{"compound": "amorphous InGaZnO4", "system": "Ga atom (bonded to 4 O; to 5 O without the defect; 2.49 Å from the defect) at an O vacancy holding two H (charge +2; as one H on metal and a hydroxyl; the missing O was bonded to 2 Ga and 1 Zn; nearest metals Ga at 2.0 Å, Zn at 2.1 Å, Ga at 2.5 Å, Ga at 3.1 Å and In at 3.4 Å)", "method": "HSE06 on r²SCAN geometries", "remark": "such values missed their lab check; a learned potential made the glass", "C_Q(⁷¹Ga) [MHz]": 16.0}